DFT results

At the HISS + one-dimensional multiphonon theory with HSE06 coupling level, H at an interstitial site neighboring substitutional F on the O site (Hᵢ–F_O) in monoclinic HfO₂ (O site surrounded by 3 Hf atoms averaging 2.08 Å away, m_tot(q = +1) = 1 μB, m_tot(q = 0) = 0 μB, q = 0 not in its ground-state configuration) (remark: one charge is never the lowest (negative U); a lower electronic state was found; near or past the s-wave limit, so it only shows fast capture; such values missed their lab check badly, and real capture can be far faster) shows a direct multiphonon capture cross-section at 300 K (electron capture at charge +1) of 2.9e-13 cm².
According to HISS + one-dimensional multiphonon theory with HSE06 coupling, Ni at an interstitial site neighboring a substitutional S atom (Niᵢ–S_Si) in Si (overall spin moment 1 μB when the defect charge is +1, 0 μB when it is 0, metastable arrangement when it is +1) (remark: it has rearranged away from the named sites; from an extrapolated curve; other routes probably dominate; such values missed their lab check badly, and real capture can be far faster) has a direct multiphonon capture cross-section at 300 K (electron capture at charge +1) of 4.2e-16 cm².
At the HSE06 + one-dimensional multiphonon theory level, P on Si's site next to interstitial H in 4H-SiC (space group P63mc) (on the quasi-cubic site of Si, net spin 0 μB at charge +2 and 1 μB at charge +1, in a metastable form at charge +1) (remark: one charge is never the lowest (negative U); it has rearranged away from the named sites; the pair isn't bound at some charges; one vibration describes it poorly; from an extrapolated curve; near or past the s-wave limit, so it only shows fast capture; such values missed their lab check badly, and real capture can be far faster) shows a direct multiphonon capture cross-section at 300 K (electron capture at charge +2) of 1.7e-12 cm², a direct multiphonon capture cross-section at 150 K (electron capture at charge +2) of 3.4e-12 cm², a direct multiphonon capture cross-section at 450 K (electron capture at charge +2) of 1.1e-12 cm², a direct multiphonon capture coefficient at 300 K (electron capture at charge +2) of 3.3e-05 cm³/s and an activation energy of the capture cross-section near 300 K (electron capture at charge +2) of -0.03 eV.
According to HSE06 + one-dimensional multiphonon theory, a vacancy of Zn next to interstitial H in InGaZnO4 (space group P2/m) (with its cations ordered, net spin 1 μB at charge +2 and 0 μB at charge +1) (remark: other routes probably dominate; depends on where the coupling is taken; such values missed their lab check badly, and real capture can be far faster) has a direct multiphonon capture cross-section at 300 K (electron capture at charge +2) of 2.8e-20 cm², a direct multiphonon capture cross-section at 150 K (electron capture at charge +2) of 1.3e-21 cm², a direct multiphonon capture cross-section at 450 K (electron capture at charge +2) of 3.2e-19 cm², a direct multiphonon capture coefficient at 300 K (electron capture at charge +2) of 6.5e-13 cm³/s and an activation energy of the capture cross-section near 300 K (electron capture at charge +2) of 0.15 eV.
At the HSE06 + one-dimensional multiphonon theory level, H at an interstitial site (Hᵢ) in GaN (N↑ − N↓ equivalent to 1 μB at q = 0 and 0 μB at q = -1) (remark: one charge is never the lowest (negative U); such values missed their lab check badly, and real capture can be far faster) shows a direct multiphonon capture cross-section at 300 K (electron capture at charge 0) of 5.5e-14 cm², a direct multiphonon capture cross-section at 150 K (electron capture at charge 0) of 8.3e-14 cm², a direct multiphonon capture cross-section at 450 K (electron capture at charge 0) of 4.1e-14 cm², a direct multiphonon capture coefficient at 300 K (electron capture at charge 0) of 1.4e-06 cm³/s and an activation energy of the capture cross-section near 300 K (electron capture at charge 0) of -0.02 eV.
At the r2SCAN + one-dimensional multiphonon theory with HSE06 coupling level, Au at an interstitial site (Auᵢ) in beta-Si₃N₄ (N↑ − N↓ equivalent to 1 μB at q = 0 and 0 μB at q = -1) (remark: other routes probably dominate; such values missed their lab check badly, and real capture can be far faster) shows a direct multiphonon capture cross-section at 300 K (hole capture at charge -1) of 5.3e-20 cm².
At the HISS + one-dimensional multiphonon theory with HSE06 coupling level, substitutional Ga on the Si site (GaSi) in alpha-quartz SiO₂ (space group P3₂21) (N↑ − N↓ equivalent to 1 μB at q = 0 and 0 μB at q = -1) (remark: the carrier changes its orbital on the way; from an extrapolated curve; other routes probably dominate; near or past the s-wave limit, so it only shows fast capture; such values missed their lab check badly, and real capture can be far faster) shows a direct multiphonon capture cross-section at 300 K (hole capture at charge -1) of 4.6e-13 cm².